MgYNO (Pca21), constrained to the MgLaNO lattice by DFT (r2SCAN) → Hill-averaged shear modulus G_H 36.29 GPa, Hill Young's modulus E_H 88.32 GPa, ν_VRH 0.217, polycrystalline longitudinal elastic wave velocity v_l 5.141 km/s, shear sound speed (polycrystalline) 3.091 km/s